PBEsol predicts that alpha-titanium (P63/mmc, hexagonal) (-2.4% biaxial strain in the (10-10) plane, other dimensions held) has a density of electronic states g(E) within roughly 0.2 eV on either side of the Fermi level of 1.004 states/eV per atom and a mean Fermi speed of 2.706 10⁵ m/s.
HSE06@PBE predicts that the strontium aluminum niobium oxide Sr3AlNbO7 (I4mm, tetragonal) (+0.5% biaxial strain in the (001) plane) has a calculated minimum direct band gap of 2.631 eV.
mBJ gives ordered HfSn0.5Si0.5O4 (Cmm2, orthorhombic) (-0.75% biaxial strain in the (010) plane) a calculated minimum direct band gap of 4.426 eV.
PBEsol predicts that the cadmium cobalt fluoride CdCoF4 (Cmmm, orthorhombic) has a polycrystalline shear modulus in the Voigt-Reuss-Hill approximation of 26.88 GPa, a Young's modulus (Voigt–Reuss–Hill average) of 74.13 GPa, a largest single-site spin moment (m_max) of 2.674 μB, a Poisson's ratio (Hill) of 0.379, a longitudinal acoustic velocity (polycrystalline average) of 5.176 km/s and a transverse elastic wave velocity in the polycrystal of 2.285 km/s.
PBEsol gives Sn4GeS3Te2 (Cm) (+1.5% uniaxial strain along [010]) a strain energy of 1.074 meV/atom and a tension-positive uniaxial stress of 0.903 GPa.
PBEsol gives ordered Hf0.5Ti0.5O2 (Pc, monoclinic) (+1.5% uniaxial strain along [001], other dimensions held) a hole effective mass (harmonic mean over directions) of 1.133 mₑ, a strain energy of 2.657 meV/atom and a tension-positive uniaxial stress of 5.844 GPa.
PBE predicts that cuprous chromite (R-3m, rhombohedral) (remark: not the ground state) has a lattice parameter a of 3.014 Å, a c-axis lattice parameter of 17.16 Å, a crystal density of 5.446 g/cm3 and an average nearest-neighbour interatomic distance of 1.897 Å. Measurements on it find a = 2.975, c = 17.102 Å (mcconnellite).
PBEsol predicts that a sheet of MoReS3Se (+0.5% biaxial strain in its plane) (remark: doubtful) has a work function Φ of 4.24 eV.